Calculated properties

* TiZr2SiO8 (Cmm2): rigid-ion Morse (force field) bulk modulus K 256 GPa
* In8P5As2Sb (R3m): GGA-PBEsol lattice parameter along the a axis 4.243 Å, c-axis lattice parameter 83.46 Å, crystal density 5.150 g/cm³, ⟨d_NN⟩ 2.571 Å